| crystal | case | method | remark | result |
|---|---|---|---|---|
| bulk GaSb (F-43m) in which C substitutes for 6.25% of the Ga (N_C = 1.1×10²¹ cm⁻³) | regular array of uncharged dopant atoms, r2SCAN+rVV10-optimized cell of the undoped host, spin-orbit effects omitted | LAK on r2SCAN geometries | not checked against measurements; its carriers are neither clearly free nor bound | calculated mean energy of the in-gap dopant band (majority spin, VBM = 0) 0.57 eV; calculated bottom of the majority-spin impurity band in the band gap, measured from the valence band maximum 0.00 eV; calculated top of the majority-spin in-gap impurity band relative to the VBM 0.74 eV; electron filling of the in-gap majority-spin dopant band 61 %; fraction of the majority-spin in-gap impurity band localized on C 13 %; fraction of the majority-spin in-gap impurity band localized on the nearest neighbors of C 41 % |
| Zn2SnO4 (P4122) with W at 3.1×10²¹ cm⁻³ on 25% of Sn sites | neutral dopants arranged periodically, fixed undoped r2SCAN cell, without spin-orbit interaction | LAK on r2SCAN geometries | not checked against measurements; dopant states pin the Fermi level, so the carrier count is an estimate | calculated mean energy of the in-gap dopant band (majority spin, VBM = 0) 2.40 eV; calculated bottom of the majority-spin impurity band in the band gap, measured from the valence band maximum 2.31 eV; calculated top of the majority-spin in-gap impurity band relative to the VBM 2.45 eV; electron filling of the in-gap majority-spin dopant band 100 %; fraction of the majority-spin in-gap impurity band localized on W 73 %; fraction of the majority-spin in-gap impurity band localized on the nearest neighbors of W 14 % |
| BN in the cubic F-43m structure with 1.56% of the B atoms replaced by Cd (1.3×10²¹ cm⁻³) | neutral dopants arranged periodically, fixed undoped r2SCAN cell, without spin-orbit interaction | HSE06 on r2SCAN geometries | not checked against measurements; the valence band edge is ill-defined | calculated mean energy of the in-gap dopant band (majority spin, VBM = 0) 0.35 eV; calculated bottom of the majority-spin impurity band in the band gap, measured from the valence band maximum 0.22 eV; calculated top of the majority-spin in-gap impurity band relative to the VBM 0.46 eV; electron filling of the in-gap majority-spin dopant band 100 %; fraction of the majority-spin in-gap impurity band localized on Cd 17 %; fraction of the majority-spin in-gap impurity band localized on the nearest neighbors of Cd 38 % |
| thallium-doped 4H-SiC (P6_3mc) containing 3.0×10²¹ cm⁻³ of substitutional Tl_Si (6.25% of that sublattice) | ordered array of neutral impurities on hexagonal (h) sites, 4 nearest-neighbor C, pure host's r2SCAN lattice, local symmetry 3m, spin-orbit coupling neglected | HSE06 on r2SCAN geometries | not checked against measurements; another form is close in energy, and other methods may prefer it; the valence band edge is ill-defined | calculated mean energy of the in-gap dopant band (majority spin, VBM = 0) 0.21 eV; calculated bottom of the majority-spin impurity band in the band gap, measured from the valence band maximum -0.47 eV; calculated top of the majority-spin in-gap impurity band relative to the VBM 0.55 eV; electron filling of the in-gap majority-spin dopant band 94 %; fraction of the majority-spin in-gap impurity band localized on Tl 19 %; fraction of the majority-spin in-gap impurity band localized on the nearest neighbors of Tl 50 % |